Simulation summary

rhombohedral Ge₂Bi₂STe₄ (R3m)
functional: rVV10
hole eff. mass (directional harmonic avg.): 1.540 m_e
modulus of rigidity (Hill average): 9.83 GPa
Young's modulus (Voigt–Reuss–Hill average): 26.80 GPa
C11: 55.50 GPa
C12: 32.68 GPa

monoclinic Sr₂MnZnO₂Te₂ (Cm)
functional: r2SCAN+rVV10
hole eff. mass (directional harmonic avg.): 0.784 m_e
maximum local spin moment: 3.841 μ_B

Rb2P3N3 (Fmmm)
functional: OFR2
remark: doubtful
hole eff. mass (directional harmonic avg.): 0.482 m_e

tetragonal Rb₂SrMgBi₂ (P-4m2)
functional: LDA
remark: doubtful
hole eff. mass (directional harmonic avg.): 2.099 m_e

Zr3Pd4As4 (I-42m)
functional: MS1
hole eff. mass (directional harmonic avg.): 0.335 m_e

rhombohedral Pb₂CdSnSe₄ (R3m)
functional: SCAN+rVV10
hole eff. mass (directional harmonic avg.): 0.246 m_e

MgAg2SnS4 (P-42m)
functional: r2SCAN+D3(BJ)-ATM
hole eff. mass (directional harmonic avg.): 0.482 m_e

Li2In2Se3Te (C2)
functional: LDA
hole eff. mass (directional harmonic avg.): 0.375 m_e

orthorhombic MgHg₃S₂Te₂ (Amm2)
functional: TASK
hole eff. mass (directional harmonic avg.): 0.180 m_e

tetragonal MgHg₂Te₃ (I-4m2)
functional: r2SCAN
hole eff. mass (directional harmonic avg.): 0.134 m_e

monoclinic AgInTe₂O₈ (C2/m)
functional: PBEsol
remark: doubtful
hole eff. mass (directional harmonic avg.): 3.524 m_e

tetragonal Mg₄Zn₃O₇ (I4/mmm)
functional: PBEsol
hole eff. mass (directional harmonic avg.): 1.181 m_e
modulus of rigidity (Hill average): 98.11 GPa
Young's modulus (Voigt–Reuss–Hill average): 247.3 GPa
C11: 315.2 GPa
C12: 79.36 GPa

TiMnSn2O8 (Immm)
functional: r2SCAN
hole eff. mass (directional harmonic avg.): 1.600 m_e
maximum local spin moment: 2.674 μ_B

rhombohedral CdSbSe₃ (R-3)
functional: r2SCAN+D3(BJ)
hole eff. mass (directional harmonic avg.): 0.692 m_e

tetragonal Zn₅Tl₂S₈ (I-4m2)
functional: PBEsol
hole eff. mass (directional harmonic avg.): 0.387 m_e
modulus of rigidity (Hill average): 25.43 GPa
Young's modulus (Voigt–Reuss–Hill average): 66.15 GPa
C11: 97.76 GPa
C12: 23.29 GPa

cubic Mg₂FeH₆ (Fm-3m)
functional: LDA
remark: doubtful
hole eff. mass (directional harmonic avg.): 6.996 m_e

monoclinic RbK₃AuICl₂ (Pm)
functional: PBEsol
remark: doubtful
hole eff. mass (directional harmonic avg.): 1.543 m_e

trigonal MgHg₂Zn₅Te₈ (P3m1)
functional: PBEsol
hole eff. mass (directional harmonic avg.): 0.129 m_e
modulus of rigidity (Hill average): 18.50 GPa
Young's modulus (Voigt–Reuss–Hill average): 48.84 GPa
C11: 70.69 GPa
C12: 34.19 GPa

orthorhombic BaCaLa₂O₅ (Immm)
functional: vdW-DF-cx
remark: doubtful
hole eff. mass (directional harmonic avg.): 0.964 m_e

monoclinic V₄Se₄BrCl₃ (Cm)
functional: HSE06+D3(BJ)
hole eff. mass (directional harmonic avg.): 0.840 m_e
maximum local spin moment: 2.042 μ_B

hexagonal AsTeCl (P6₃mc)
functional: r2SCAN+D3(BJ)
hole eff. mass (directional harmonic avg.): 0.744 m_e

cubic Ag₃TaTe₄ (P-43m)
functional: PBEsol
hole eff. mass (directional harmonic avg.): 0.429 m_e
modulus of rigidity (Hill average): 11.13 GPa
Young's modulus (Voigt–Reuss–Hill average): 28.62 GPa
C11: 43.20 GPa
C12: 11.83 GPa

monoclinic Lu₄N₂TeSSe (Cm)
functional: vdW-DF-C09
hole eff. mass (directional harmonic avg.): 0.375 m_e

cubic Sr₄H₅F₃ (P-43m)
functional: LDA
hole eff. mass (directional harmonic avg.): 0.870 m_e
modulus of rigidity (Hill average): 32.08 GPa
Young's modulus (Voigt–Reuss–Hill average): 80.83 GPa
maximum phonon frequency at Γ (simulation cell): 978.6 cm^-1
enthalpy of mixing ΔH_mix from the Fm-3m end members SrF₂ and SrH₂: 0.391 meV per atom
Poisson's ratio (Voigt–Reuss–Hill average): 0.260